Simulation summary

| Compound | System | Method | net Bader charge of the reacting W atom at the TS [e] | net Bader charge of the reacting C atom at the TS [e] | net Bader charge of the reacting H atom at the TS [e] |
|---|---|---|---|---|---|
| bare W(110) surface | reaction HfCp(NMe2)3 → C11H22HfN3* + H* (by C-H scission; HfCp(NMe2)3 = (cyclopentadienyl)tris(dimethylamido)hafnium) at a full inhibitor layer of benzenethiol (bound by PhSH → C6H5S* + ½ H2; 2.0 per nm²), less one molecule per cell,, 1.48 nm² cell | r²SCAN+rVV10 | 0.33 | -0.55 | -0.17 |